{"compound": "cubic MgPdNiIn", "space_group": "No. 216", "method": "DFT-PBEsol", "bulk modulus [GPa]": 123}
{"compound": "cubic TaIr7", "space_group": "No. 225", "method": "DFT-HSE06", "density of states within about 0.2 eV of the Fermi level [states/eV per atom]": 0.426}
{"compound": "Ga3AlAs4", "space_group": "P3m1", "method": "DFT (LDA)", "formation energy [eV per atom]": -0.4}
{"compound": "SrAgTeBr", "space_group": "P4/nmm", "system": "on the lattice of SrAgTeCl", "method": "DFT-PBEsol", "remark": "doubtful: two programs disagree under PBEsol", "mean electron effective mass [electron masses]": 0.24}